tantalum (Im-3m, #229), kink in the [1-11]-oriented step on the (110) surface, 9-fold coordinated Ta site (neighbors within 3.41 Å) on vicinal (15 10 -3) with 9.1 Å wide terraces and a kink–kink distance of 10.4 Å, no reconstruction
functional: DFT-PBEsol
displacement Δz from the ideal bulk site along the outward normal of the vicinal surface: -0.21 Å
average bond length change relative to bulk: -2.5 %
centre of gravity of the occupied d states referenced to the Fermi energy: -1.60 eV

free-standing (001) slab of monoclinic (P21/c) ZrO<sub>2</sub> with 6 cation layers, 2×1 cell, bare, 1 Hf_Zr per 54 Å² cell, dopants in the middle layers
functional: one-shot HSE06 on r²SCAN+rVV10 orbitals and geometries
remark: not checked against measurements; the k-mesh can miss a band edge
two-surface average ionization energy (IE): 8.86 eV
mean electron affinity of the two faces: 3.34 eV
calculated band-gap energy (counting any surface states): 5.52 eV